Calculated properties

crystal & case & method & remark & closest Cu-Al approach [Å] & nearest-neighbor Cu-Cu distance (shortest) [Å] & Bader charge of the Cu solute [e] & increase in normal expansion over the pure, solute-free grain boundary [Å] \\
\hline
Cu substituting for Al at the Σ5 (310)[001] symmetric tilt grain boundary in θ-CuAl2 & 2.2 solute atoms per nm² & r2SCAN & may include another fault beside the boundary & 2.44 & 2.49 & -1.53 & -0.17 \\